Relaxed structures from a DFT study of interstitial Al at the C core of the basal 30° Shockley partial in SiC (P63mc)

They can include metastable forms and reference structures, such as a clean host or a free molecule. Learned potentials proposed many of the starting structures, and made any amorphous part.

The defect in the dipole's cell (AlC448Si448, charge -1), relaxed in r2SCAN:
897
Lattice="19.1785 -20.1684 -0.681 18.2296 20.1684 0.7312 0 0 12.3107" pbc="T T T"
Si 20.819 -2.2 0.133
C 10.155 -0.377 0.136
C 15.423 -0.328 0.075
Si 11.852 0.293 0.099
C 17.264 -17.956 0.195
Si 20.83 -17.334 0.203
C 20.898 -5.355 0.243
Si 19.105 -4.729 0.227
C 13.748 -2.859 0.246
C 19.054 -2.834 0.156
C 24.433 -2.802 0.187
Si 15.495 -2.216 0.178
Si 26.208 -2.138 0.2
C 15.552 -15.432 0.287
C 20.887 -15.443 0.258
Si 19.115 -14.809 0.265
C 19.142 -12.913 0.294
C 24.504 -12.929 0.329
Si 15.586 -12.285 0.324
Si 20.929 -12.292 0.298
C 15.593 -10.401 0.321
C 20.934 -10.4 0.308
Si 17.37 -9.77 0.302
Si 22.717 -9.768 0.331
C 12.033 -7.887 0.345
C 17.362 -7.878 0.282
C 22.708 -7.865 0.323
Si 15.582 -7.256 0.293
Si 20.919 -7.246 0.286
C 15.564 -5.373 0.261
Si 13.782 -4.746 0.295
Si 24.473 -4.699 0.282
C 13.806 -12.9 0.362
C 10.258 -10.386 0.42
C 26.29 -10.405 0.399
Si 12.038 -9.767 0.369
Si 10.254 -7.274 0.398
Si 26.285 -7.214 0.401
C 10.249 -5.407 0.392
C 26.28 -5.301 0.364
Si 10.219 -2.244 0.36
Si 28.073 -9.768 0.467
C 28.067 -7.855 0.487
Si 8.481 -4.775 0.482
Si 29.892 -4.699 0.548
C 8.477 -2.907 0.53
C 31.67 -5.349 0.601
C 29.936 -2.801 0.606
Si 4.98 -2.222 0.631
C 3.202 -2.85 0.654
Si 31.748 -2.191 0.691
C 5.035 -0.331 0.717
C 31.875 -0.296 0.838
Si 3.301 0.308 0.761
Si 35.41 0.321 0.836
Si 8.628 0.268 0.905
Si 30.14 0.345 0.911
C 3.414 2.199 0.885
C 30.202 2.244 1.027
Si 7.047 2.794 0.991
Si 33.737 2.847 0.963
C 7.09 4.692 1.029
Si 5.307 5.335 0.985
C 8.84 2.157 1.115
Si 28.481 2.974 1.143
Si 32.018 5.378 1.07
Si 7.116 7.857 1.06
C 28.492 4.83 1.163
Si 10.716 5.319 1.176
Si 26.712 5.423 1.24
C 10.7 7.229 1.158
C 26.711 7.3 1.229
Si 12.481 7.86 1.229
Si 28.489 7.91 1.169
C 12.469 9.761 1.23
Si 24.928 10.402 1.219
C 24.927 12.282 1.207
C 25.003 2.253 1.317
C 12.517 4.706 1.288
C 23.187 4.753 1.324
Si 16.085 5.353 1.344
Si 21.409 5.373 1.346
C 16.058 7.25 1.298
C 21.388 7.265 1.312
Si 17.832 7.877 1.312
Si 23.157 7.898 1.283
C 17.82 9.766 1.296
C 23.151 9.776 1.261
Si 14.251 10.393 1.271
Si 19.597 10.398 1.292
C 14.253 12.294 1.287
C 19.6 12.29 1.295
Si 12.472 12.924 1.255
Si 17.825 12.914 1.307
Si 23.156 12.907 1.258
C 17.845 14.803 1.336
C 23.166 14.787 1.283
Si 16.075 15.438 1.339
Si 21.402 15.428 1.327
Si 25.076 0.352 1.44
C 14.371 2.199 1.436
C 19.719 2.216 1.434
Si 12.555 2.809 1.384
Si 17.931 2.837 1.437
Si 23.229 2.865 1.374
C 17.874 4.728 1.369
C 16.121 17.333 1.399
Si 17.91 17.962 1.412
C 23.347 -0.299 1.528
Si 19.81 0.32 1.539
C 17.986 19.858 1.49
C 18.062 -0.321 1.579
Si 14.491 0.301 1.587
C 19.921 -17.959 1.726
Si 18.161 -17.327 1.743
C 16.392 -2.843 1.724
C 21.733 -2.825 1.694
Si 18.149 -2.209 1.683
Si 23.502 -2.183 1.691
C 12.757 -0.341 1.65
C 18.214 -15.438 1.798
Si 16.446 -14.802 1.826
Si 21.791 -14.815 1.808
C 21.819 -12.916 1.837
Si 18.253 -12.289 1.837
C 18.261 -10.401 1.841
Si 20.04 -9.769 1.843
C 14.698 -7.882 1.84
C 20.031 -7.873 1.827
Si 18.247 -7.252 1.815
C 12.906 -5.388 1.849
C 18.225 -5.364 1.777
C 23.582 -5.337 1.823
Si 16.438 -4.735 1.785
Si 21.783 -4.72 1.776
C 27.205 -2.722 1.819
Si 12.838 -2.226 1.776
C 16.471 -12.91 1.855
Si 12.925 -12.27 1.911
Si 23.61 -12.299 1.864
C 12.929 -10.393 1.901
C 23.612 -10.4 1.88
Si 14.705 -9.768 1.863
Si 25.396 -9.765 1.927
C 9.364 -7.889 1.948
C 25.389 -7.851 1.929
Si 12.919 -7.263 1.872
Si 23.599 -7.234 1.867
Si 11.13 -4.76 1.906
Si 27.19 -4.656 1.909
C 11.105 -2.888 1.884
Si 9.367 -9.766 1.967
Si 7.587 -7.275 2.006
Si 28.965 -7.224 2.043
C 7.587 -5.407 2.021
C 28.974 -5.317 2.057
Si 5.825 -4.758 2.089
C 5.837 -2.871 2.146
Si 7.613 -2.258 2.098
Si 29.049 -2.159 2.146
Si 32.577 -4.722 2.163
C 32.625 -2.824 2.229
Si 2.329 -2.213 2.204
C 7.61 -0.377 2.24
Si 34.423 -2.201 2.266
C 2.387 -0.318 2.278
Si 0.645 0.318 2.31
Si 5.913 0.291 2.278
Si 27.635 0.552 2.349
C 34.512 -0.305 2.365
Si 32.756 0.331 2.403
Si 4.327 2.823 2.448
C 29.272 -0.292 2.455
C 6.092 2.177 2.477
C 32.842 2.221 2.498
C 4.388 4.715 2.505
Si 31.091 2.864 2.567
C 31.126 4.753 2.615
Si 8.01 5.306 2.592
C 8.012 7.221 2.607
C 27.622 2.371 2.707
Si 9.801 2.737 2.69
C 9.804 4.659 2.677
Si 29.371 5.422 2.694
C 29.378 7.299 2.7
Si 9.798 7.85 2.683
C 9.789 9.758 2.698
Si 25.855 2.92 2.826
C 25.831 4.793 2.798
Si 13.405 5.335 2.829
Si 24.058 5.398 2.846
C 13.383 7.239 2.784
C 24.047 7.283 2.82
Si 15.16 7.869 2.826
Si 20.497 7.884 2.849
Si 25.821 7.907 2.774
C 15.147 9.762 2.816
C 20.487 9.769 2.829
C 25.818 9.78 2.751
Si 11.571 10.394 2.76
Si 16.927 10.395 2.833
Si 22.263 10.401 2.804
C 11.569 12.302 2.78
C 16.93 12.291 2.843
C 22.264 12.287 2.8
Si 15.151 12.916 2.834
Si 20.492 12.912 2.833
C 11.639 2.169 2.909
C 22.366 2.23 2.932
C 15.202 4.718 2.886
C 20.535 4.736 2.898
Si 18.753 5.362 2.898
C 18.726 7.256 2.857
C 15.173 14.808 2.864
C 20.507 14.796 2.86
Si 18.741 15.433 2.883
C 18.778 17.326 2.94
C 26.057 -0.247 2.993
Si 22.452 0.334 3.048
C 17.051 2.208 2.985
Si 15.251 2.825 2.966
Si 20.587 2.848 2.956
C 15.4 -0.329 3.143
C 20.708 -0.313 3.093
Si 17.149 0.311 3.099
C 19.054 -2.836 3.234
Si 20.817 -2.201 3.212
Si 11.782 0.264 3.161
C 17.265 -17.955 3.274
Si 20.824 -17.332 3.281
C 20.884 -15.442 3.337
Si 19.113 -14.808 3.343
C 15.56 -5.372 3.338
C 20.897 -5.356 3.321
Si 19.105 -4.73 3.305
C 13.735 -2.856 3.318
C 24.449 -2.789 3.264
Si 15.484 -2.216 3.252
Si 26.236 -2.118 3.283
C 15.552 -15.432 3.365
C 13.807 -12.901 3.44
C 19.141 -12.913 3.372
C 24.503 -12.931 3.406
Si 15.586 -12.284 3.402
Si 20.928 -12.293 3.377
C 15.593 -10.4 3.399
C 20.934 -10.401 3.386
Si 12.038 -9.767 3.446
Si 17.37 -9.77 3.38
Si 22.716 -9.768 3.411
C 12.034 -7.888 3.422
C 17.362 -7.878 3.36
C 22.707 -7.866 3.402
Si 15.581 -7.255 3.37
Si 20.919 -7.247 3.365
C 26.282 -5.301 3.44
Si 13.777 -4.744 3.369
Si 24.479 -4.692 3.359
C 10.198 -0.474 3.377
C 10.258 -10.386 3.497
C 26.29 -10.408 3.477
Si 28.072 -9.769 3.544
Si 10.256 -7.272 3.473
Si 26.285 -7.214 3.477
C 10.253 -5.402 3.467
Si 8.479 -4.791 3.547
Si 10.224 -2.253 3.45
C 28.067 -7.855 3.564
Si 29.891 -4.7 3.631
C 8.473 -2.933 3.583
C 31.669 -5.35 3.679
C 3.19 -2.855 3.728
C 29.932 -2.802 3.696
Si 4.962 -2.234 3.7
Si 8.631 0.232 3.689
Si 31.744 -2.187 3.776
C 4.981 -0.34 3.775
Si 3.266 0.309 3.832
C 31.856 -0.292 3.935
Si 35.412 0.322 3.916
Si 30.099 0.354 4.007
C 3.406 2.199 3.962
Si 7.039 2.783 4.05
Si 33.737 2.848 4.041
C 8.818 2.114 4.135
C 30.205 2.242 4.111
C 7.085 4.682 4.103
Si 5.305 5.333 4.06
Si 32.019 5.378 4.147
Si 7.117 7.852 4.14
Si 28.476 2.93 4.23
C 28.488 4.805 4.245
Si 10.705 5.288 4.245
C 10.695 7.209 4.232
Si 28.489 7.911 4.246
Si 26.715 5.418 4.318
C 26.712 7.297 4.307
Si 12.478 7.852 4.306
C 12.466 9.755 4.308
C 23.15 9.775 4.339
Si 14.25 10.39 4.349
Si 24.927 10.4 4.296
C 24.925 12.277 4.284
Si 12.471 12.923 4.333
Si 23.154 12.903 4.334
C 25.003 2.262 4.392
Si 12.543 2.792 4.445
Si 23.23 2.866 4.449
C 12.512 4.692 4.362
C 17.875 4.727 4.444
C 23.187 4.754 4.401
Si 16.085 5.351 4.42
Si 21.409 5.373 4.423
C 16.059 7.249 4.374
C 21.388 7.265 4.389
Si 17.832 7.876 4.39
Si 23.156 7.897 4.361
C 17.82 9.766 4.374
Si 19.597 10.397 4.37
C 14.252 12.292 4.365
C 19.601 12.29 4.373
Si 17.825 12.913 4.386
C 17.846 14.802 4.415
C 23.161 14.781 4.358
Si 16.075 15.437 4.417
Si 21.397 15.424 4.403
Si 25.116 0.37 4.5
C 14.364 2.194 4.509
C 19.718 2.215 4.509
Si 17.93 2.836 4.51
C 16.122 17.333 4.477
Si 17.91 17.962 4.492
C 23.368 -0.29 4.589
Si 19.807 0.319 4.614
C 17.987 19.858 4.573
C 12.75 -0.35 4.728
C 18.058 -0.322 4.651
Si 14.483 0.296 4.665
C 19.926 -17.961 4.809
Si 18.164 -17.329 4.824
C 16.39 -2.845 4.797
C 21.736 -2.822 4.77
Si 18.147 -2.21 4.758
Si 23.507 -2.175 4.763
C 18.215 -15.439 4.877
Si 16.447 -14.803 4.905
Si 21.794 -14.819 4.887
C 16.471 -12.911 4.933
C 21.821 -12.92 4.915
Si 18.254 -12.29 4.916
Si 23.612 -12.304 4.943
C 18.261 -10.402 4.919
Si 14.705 -9.769 4.941
Si 20.04 -9.77 4.921
C 14.699 -7.883 4.918
C 20.031 -7.874 4.905
Si 12.919 -7.265 4.949
Si 18.247 -7.252 4.893
Si 23.599 -7.234 4.944
C 12.906 -5.391 4.926
C 18.224 -5.365 4.854
C 23.583 -5.338 4.897
Si 16.437 -4.736 4.861
Si 21.785 -4.719 4.853
C 27.197 -2.732 4.9
Si 12.835 -2.23 4.855
Si 12.925 -12.27 4.988
C 12.929 -10.394 4.978
C 23.613 -10.403 4.958
Si 9.367 -9.767 5.043
Si 25.396 -9.765 5.004
C 9.364 -7.891 5.023
C 25.389 -7.85 5.006
Si 11.129 -4.769 4.994
Si 27.187 -4.659 4.987
C 11.101 -2.9 4.989
C 7.53 -0.449 5.028
Si 7.586 -7.28 5.083
Si 28.964 -7.226 5.121
C 7.584 -5.413 5.095
C 28.972 -5.322 5.135
Si 7.593 -2.317 5.115
Si 5.817 -4.771 5.163
Si 32.579 -4.723 5.24
C 5.821 -2.89 5.215
Si 29.02 -2.147 5.226
C 32.631 -2.828 5.305
Si 2.333 -2.214 5.286
Si 34.427 -2.201 5.344
Si 5.869 0.273 5.306
C 2.399 -0.319 5.371
C 34.52 -0.306 5.442
Si 0.652 0.316 5.397
C 29.16 -0.262 5.517
Si 32.769 0.332 5.473
C 6.097 2.156 5.545
Si 4.329 2.816 5.525
C 32.846 2.222 5.576
Si 31.096 2.866 5.642
C 4.394 4.707 5.582
Si 9.811 2.689 5.742
C 31.127 4.754 5.692
Si 8.011 5.289 5.668
C 8.014 7.21 5.686
C 27.593 2.374 5.78
C 9.797 4.621 5.755
Si 29.373 5.425 5.763
C 29.379 7.3 5.775
Si 9.798 7.847 5.756
C 9.788 9.756 5.773
C 25.817 9.78 5.829
Si 11.57 10.392 5.837
Si 25.84 2.93 5.901
C 25.825 4.799 5.878
Si 13.403 5.327 5.904
Si 24.055 5.402 5.924
C 13.383 7.233 5.859
C 18.726 7.255 5.935
C 24.045 7.285 5.898
Si 15.159 7.866 5.902
Si 20.497 7.884 5.927
Si 25.82 7.907 5.851
C 15.146 9.761 5.893
C 20.487 9.769 5.907
Si 16.927 10.394 5.911
Si 22.263 10.4 5.883
C 11.569 12.301 5.858
C 16.93 12.29 5.921
C 22.265 12.286 5.88
Si 15.151 12.915 5.912
Si 20.492 12.911 5.912
C 15.175 14.807 5.941
C 20.508 14.796 5.94
C 25.95 -0.285 6.05
C 11.642 2.15 5.988
C 22.368 2.229 6.01
Si 15.258 2.822 6.034
Si 20.587 2.846 6.033
C 15.203 4.715 5.96
C 20.536 4.736 5.975
Si 18.752 5.36 5.975
Si 18.741 15.433 5.962
C 18.78 17.327 6.02
Si 22.462 0.335 6.116
Si 27.59 0.556 6.144
C 17.057 2.206 6.057
C 15.413 -0.334 6.211
C 20.714 -0.313 6.167
Si 11.786 0.26 6.223
Si 17.155 0.31 6.171
C 19.055 -2.835 6.31
C 24.433 -2.802 6.342
Si 15.489 -2.22 6.326
Si 20.819 -2.2 6.288
C 17.266 -17.957 6.353
Si 20.839 -17.338 6.363
C 15.552 -15.433 6.444
C 20.892 -15.447 6.416
Si 19.117 -14.811 6.422
C 17.362 -7.879 6.438
Si 15.582 -7.257 6.448
Si 20.92 -7.247 6.442
C 15.563 -5.374 6.415
C 20.898 -5.356 6.398
Si 13.78 -4.75 6.444
Si 19.105 -4.729 6.381
Si 24.473 -4.699 6.437
C 13.742 -2.865 6.391
Si 26.208 -2.138 6.355
Si 8.412 0.192 6.374
C 13.806 -12.901 6.518
C 19.144 -12.915 6.45
C 24.509 -12.942 6.483
Si 15.586 -12.285 6.48
Si 20.931 -12.296 6.455
C 15.593 -10.401 6.477
C 20.935 -10.403 6.464
Si 12.038 -9.769 6.524
Si 17.37 -9.771 6.458
Si 22.718 -9.77 6.489
C 12.034 -7.889 6.5
C 22.708 -7.866 6.479
C 10.249 -5.415 6.547
C 26.28 -5.301 6.519
Si 10.215 -2.297 6.546
C 10.258 -10.386 6.576
C 26.29 -10.408 6.552
Si 28.072 -9.771 6.621
C 28.067 -7.857 6.642
Si 10.254 -7.28 6.551
Si 26.285 -7.215 6.556
Si 8.476 -4.799 6.62
C 8.465 -2.936 6.638
C 10.119 -0.438 6.63
Si 29.892 -4.699 6.703
C 31.67 -5.35 6.756
C 3.202 -2.853 6.808
C 29.936 -2.801 6.762
Si 4.98 -2.233 6.782
Si 31.749 -2.191 6.847
C 5.05 -0.341 6.876
Si 3.311 0.302 6.923
C 31.875 -0.296 6.994
Si 35.412 0.321 6.997
C 3.43 2.192 7.048
Si 30.139 0.345 7.067
C 8.797 1.945 7.148
Si 7.043 2.744 7.142
Si 33.737 2.847 7.12
Si 5.318 5.317 7.139
C 30.201 2.244 7.182
C 7.106 4.653 7.182
Si 32.018 5.378 7.226
Si 7.118 7.852 7.216
Si 28.481 2.974 7.299
C 28.492 4.83 7.318
Si 10.708 5.298 7.321
C 10.701 7.219 7.297
Si 28.489 7.91 7.325
C 12.515 4.685 7.436
Si 26.712 5.423 7.396
C 26.711 7.3 7.385
Si 12.479 7.855 7.379
Si 23.157 7.897 7.439
C 12.468 9.758 7.384
C 23.151 9.776 7.417
Si 14.25 10.391 7.426
Si 19.597 10.397 7.448
Si 24.928 10.401 7.376
C 14.252 12.292 7.442
C 24.928 12.28 7.366
Si 12.471 12.923 7.41
Si 23.155 12.903 7.415
C 23.164 14.781 7.44
C 25.003 2.253 7.473
Si 12.572 2.782 7.531
Si 23.229 2.865 7.529
C 17.874 4.726 7.522
C 23.187 4.753 7.479
Si 16.084 5.348 7.496
Si 21.409 5.373 7.502
C 16.058 7.247 7.452
C 21.388 7.264 7.467
Si 17.831 7.875 7.467
C 17.82 9.765 7.452
C 19.601 12.29 7.452
Si 17.825 12.914 7.464
C 17.846 14.803 7.493
Si 16.076 15.437 7.495
Si 21.401 15.425 7.482
Si 25.076 0.352 7.595
C 14.388 2.189 7.573
C 19.717 2.215 7.586
Si 17.929 2.835 7.586
C 16.123 17.333 7.556
Si 17.912 17.962 7.572
C 18.061 -0.321 7.727
C 23.347 -0.298 7.683
Si 14.504 0.292 7.724
Si 19.809 0.319 7.69
C 17.989 19.857 7.656
C 21.733 -2.825 7.85
Si 18.148 -2.209 7.835
Si 23.502 -2.183 7.846
C 12.769 -0.368 7.782
C 19.931 -17.964 7.885
Si 18.167 -17.331 7.9
C 18.225 -5.365 7.932
Si 16.438 -4.736 7.938
Si 21.783 -4.72 7.931
C 16.391 -2.843 7.875
Si 12.848 -2.246 7.926
C 18.217 -15.441 7.954
Si 16.448 -14.804 7.982
Si 21.804 -14.826 7.965
C 16.473 -12.911 8.01
C 21.826 -12.925 7.993
Si 18.255 -12.291 7.993
Si 23.617 -12.31 8.02
C 18.261 -10.402 7.997
C 23.614 -10.407 8.035
Si 14.705 -9.77 8.019
Si 20.041 -9.771 7.998
C 14.7 -7.884 7.996
C 20.031 -7.874 7.982
Si 12.921 -7.268 8.027
Si 18.247 -7.252 7.97
Si 23.599 -7.234 8.022
C 12.91 -5.395 8.005
C 23.583 -5.337 7.978
C 27.205 -2.722 7.974
Si 12.925 -12.27 8.067
C 12.928 -10.393 8.057
Si 9.366 -9.766 8.123
Si 25.397 -9.766 8.081
C 9.364 -7.889 8.104
C 25.389 -7.852 8.084
Si 11.131 -4.788 8.069
Si 27.19 -4.656 8.064
C 11.11 -2.922 8.06
C 7.696 -0.429 8.058
Si 7.589 -7.272 8.165
Si 28.965 -7.225 8.198
C 7.592 -5.398 8.18
C 28.974 -5.318 8.212
Si 5.826 -4.761 8.243
Si 7.619 -2.284 8.191
Si 32.577 -4.722 8.318
C 5.844 -2.876 8.296
Si 29.048 -2.159 8.302
Si 9.403 0.184 8.258
C 32.625 -2.825 8.385
Si 2.342 -2.214 8.365
Si 34.424 -2.201 8.422
C 2.418 -0.32 8.448
Si 6.023 0.271 8.422
C 34.511 -0.306 8.523
Si 0.665 0.314 8.474
Si 27.634 0.552 8.505
C 29.271 -0.292 8.611
Si 32.756 0.331 8.559
Si 4.365 2.803 8.615
C 6.151 2.147 8.655
C 32.842 2.221 8.654
Si 31.091 2.864 8.723
C 4.408 4.697 8.663
C 9.808 4.729 8.832
C 31.126 4.753 8.77
Si 8.024 5.299 8.752
Si 29.371 5.422 8.849
C 8.006 7.22 8.761
Si 9.798 7.843 8.83
C 27.621 2.371 8.862
Al 9.897 2.763 8.93
C 13.381 7.236 8.935
C 29.378 7.299 8.856
Si 25.82 7.907 8.93
C 9.789 9.754 8.85
C 25.818 9.781 8.908
Si 11.571 10.392 8.913
C 11.569 12.302 8.935
Si 25.854 2.92 8.982
C 15.202 4.715 9.038
C 25.831 4.793 8.954
Si 13.403 5.33 8.979
Si 24.058 5.398 9.001
C 18.726 7.255 9.012
C 24.047 7.283 8.976
Si 15.158 7.867 8.979
Si 20.497 7.884 9.004
C 15.146 9.761 8.971
C 20.487 9.769 8.985
Si 16.927 10.394 8.988
Si 22.263 10.401 8.961
C 16.93 12.291 8.998
C 22.265 12.287 8.959
Si 15.151 12.916 8.989
Si 20.493 12.912 8.99
C 15.173 14.808 9.019
C 20.511 14.798 9.019
Si 18.744 15.434 9.04
C 26.056 -0.247 9.148
C 11.781 2.12 9.084
C 17.057 2.207 9.138
C 22.364 2.23 9.088
Si 15.257 2.821 9.116
Si 20.585 2.847 9.111
C 20.534 4.736 9.053
Si 18.751 5.36 9.052
C 18.787 17.327 9.098
C 20.706 -0.312 9.247
Si 17.158 0.311 9.249
Si 22.45 0.334 9.202
C 15.412 -0.329 9.292
Si 11.968 0.269 9.346
C 17.266 -17.957 9.428
Si 20.841 -17.341 9.437
C 19.053 -2.835 9.388
C 24.449 -2.789 9.419
Si 15.492 -2.217 9.406
Si 20.816 -2.2 9.367
Si 26.236 -2.118 9.438
C 15.553 -15.433 9.52
C 20.893 -15.449 9.492
Si 19.119 -14.812 9.498
C 19.145 -12.916 9.527
Si 20.931 -12.296 9.531
C 20.935 -10.403 9.54
Si 17.37 -9.771 9.535
C 17.362 -7.878 9.515
Si 15.582 -7.256 9.526
Si 20.919 -7.247 9.52
C 15.563 -5.373 9.493
C 20.897 -5.356 9.477
Si 13.78 -4.749 9.525
Si 19.105 -4.729 9.459
Si 24.479 -4.692 9.514
C 13.742 -2.859 9.473
C 13.807 -12.901 9.595
C 24.512 -12.943 9.563
Si 15.587 -12.285 9.557
C 15.593 -10.401 9.554
C 26.29 -10.405 9.632
Si 12.037 -9.766 9.602
Si 22.718 -9.77 9.565
C 12.032 -7.885 9.579
C 22.707 -7.867 9.556
Si 10.251 -7.272 9.632
Si 26.286 -7.215 9.632
C 10.245 -5.4 9.629
C 26.282 -5.301 9.595
Si 10.247 -2.326 9.617
C 10.296 -0.462 9.606
C 10.258 -10.385 9.654
Si 28.073 -9.77 9.698
C 28.067 -7.856 9.719
Si 8.473 -4.765 9.712
C 8.466 -2.873 9.748
C 31.669 -5.35 9.834
Si 29.891 -4.7 9.786
C 3.213 -2.848 9.886
C 29.931 -2.803 9.851
Si 4.998 -2.227 9.863
Si 31.743 -2.187 9.931
C 5.096 -0.338 9.946
Si 3.337 0.301 9.993
C 31.854 -0.292 10.089
Si 35.415 0.321 10.07
C 3.433 2.191 10.121
Si 30.098 0.354 10.162
Si 33.738 2.848 10.196
Si 5.329 5.311 10.22
C 30.204 2.242 10.266
Si 7.122 2.723 10.261
C 7.121 4.651 10.266
Si 32.019 5.378 10.302
Si 7.118 7.856 10.292
Si 28.475 2.93 10.385
C 28.488 4.805 10.4
Si 10.712 5.319 10.396
C 10.702 7.231 10.389
Si 28.489 7.912 10.402
C 24.929 12.284 10.443
C 8.923 2.083 10.485
C 25.003 2.262 10.547
C 12.517 4.701 10.516
Si 26.714 5.418 10.474
C 16.057 7.248 10.529
C 21.388 7.265 10.545
C 26.712 7.297 10.462
Si 12.481 7.86 10.46
Si 17.831 7.876 10.545
Si 23.157 7.898 10.516
C 12.469 9.761 10.462
C 17.82 9.765 10.529
C 23.152 9.776 10.495
Si 14.251 10.393 10.503
Si 19.597 10.398 10.525
Si 24.928 10.403 10.454
C 14.253 12.294 10.52
C 19.601 12.29 10.529
Si 12.471 12.923 10.488
Si 17.826 12.914 10.541
Si 23.157 12.908 10.493
C 23.169 14.788 10.519
Si 12.584 2.802 10.616
Si 23.229 2.866 10.604
C 17.874 4.727 10.6
C 23.187 4.754 10.556
Si 16.083 5.35 10.575
Si 21.409 5.373 10.579
C 17.847 14.803 10.57
Si 16.076 15.438 10.572
Si 21.406 15.429 10.56
C 16.124 17.333 10.632
Si 17.914 17.962 10.647
C 23.367 -0.29 10.744
Si 25.115 0.37 10.655
C 14.398 2.198 10.679
C 19.717 2.216 10.666
Si 17.929 2.836 10.667
C 17.992 19.857 10.727
C 18.059 -0.32 10.809
Si 14.532 0.302 10.831
Si 19.807 0.32 10.77
C 21.735 -2.821 10.925
Si 18.148 -2.208 10.914
Si 23.506 -2.175 10.918
C 12.813 -0.352 10.912
Si 9.221 0.253 10.883
C 19.928 -17.963 10.959
Si 18.165 -17.33 10.976
C 18.216 -15.44 11.031
Si 21.798 -14.819 11.041
Si 18.247 -7.252 11.048
C 18.225 -5.364 11.01
Si 16.438 -4.734 11.017
Si 21.784 -4.718 11.008
C 16.391 -2.842 10.954
Si 12.861 -2.237 11.019
Si 16.447 -14.804 11.059
C 16.472 -12.911 11.088
C 21.822 -12.92 11.07
Si 12.925 -12.269 11.143
Si 18.254 -12.29 11.07
Si 23.613 -12.304 11.095
C 12.929 -10.392 11.134
C 18.261 -10.402 11.074
C 23.614 -10.403 11.111
Si 14.705 -9.769 11.096
Si 20.041 -9.77 11.075
C 14.7 -7.883 11.074
C 20.031 -7.874 11.06
Si 12.92 -7.266 11.106
Si 23.599 -7.234 11.098
C 12.911 -5.391 11.084
C 23.583 -5.337 11.052
Si 27.187 -4.659 11.142
C 11.121 -2.907 11.142
C 27.196 -2.732 11.055
Si 9.366 -9.765 11.2
Si 25.397 -9.764 11.159
C 9.363 -7.888 11.182
C 25.389 -7.85 11.162
Si 7.589 -7.267 11.241
Si 11.134 -4.778 11.153
Si 28.965 -7.226 11.276
C 7.592 -5.392 11.259
C 28.971 -5.322 11.29
Si 5.829 -4.752 11.325
Si 32.579 -4.723 11.395
C 5.846 -2.867 11.384
Si 2.342 -2.212 11.439
Si 7.616 -2.237 11.351
Si 29.02 -2.148 11.381
C 32.63 -2.828 11.46
Si 34.426 -2.201 11.498
C 2.417 -0.318 11.513
Si 0.663 0.315 11.544
Si 5.975 0.292 11.522
C 7.661 -0.378 11.564
C 34.518 -0.306 11.595
Si 32.768 0.332 11.627
C 29.159 -0.262 11.672
C 6.11 2.173 11.725
C 32.846 2.222 11.73
Si 4.345 2.816 11.686
C 4.397 4.709 11.739
Si 31.095 2.866 11.797
C 31.127 4.754 11.847
Si 8.018 5.308 11.828
C 8.014 7.223 11.84
C 27.593 2.374 11.935
C 9.82 4.692 11.928
Si 29.373 5.425 11.918
C 29.379 7.3 11.93
Si 9.8 7.854 11.914
C 9.789 9.761 11.931
Si 9.836 2.795 11.976
C 25.825 4.799 12.033
C 13.383 7.24 12.016
Si 25.82 7.907 12.006
C 15.147 9.763 12.048
C 25.818 9.781 11.984
Si 11.572 10.395 11.992
Si 22.263 10.402 12.038
C 11.569 12.303 12.013
C 22.265 12.289 12.035
Si 25.84 2.93 12.056
C 15.203 4.721 12.12
C 20.535 4.736 12.131
Si 13.405 5.337 12.06
Si 18.752 5.361 12.131
Si 24.055 5.402 12.079
C 18.726 7.256 12.09
C 24.045 7.285 12.053
Si 15.16 7.869 12.058
Si 20.497 7.884 12.082
C 20.488 9.77 12.062
Si 16.927 10.395 12.066
C 16.93 12.291 12.076
Si 15.152 12.916 12.067
Si 20.493 12.913 12.067
C 15.174 14.807 12.096
C 20.51 14.799 12.095
Si 18.744 15.434 12.117
C 25.95 -0.285 12.205
C 11.671 2.186 12.156
C 17.061 2.209 12.222
C 22.368 2.23 12.165
Si 15.264 2.829 12.205
Si 20.586 2.847 12.189
C 18.786 17.328 12.174
C 20.713 -0.312 12.324
Si 17.162 0.313 12.337
Si 22.462 0.335 12.272
Si 27.59 0.556 12.299
